HSE06 hybrid DFT gives an O vacancy with added NH near the interface of amorphous HfO2 on amorphous In2O3 (1.3 Å into the amorphous In2O3 from interface 1) (remark: one site in one model; one charge is only metastable; the glass itself may hold the carrier; the passivant doesn't stay bonded at the defect; the defect moves or rebonds away from this site; an unsure charge correction; its depth differs with its charge; this method missed its lab check) a +5/0 CTL referenced to the VBM of amorphous In2O3 of 2.07 eV.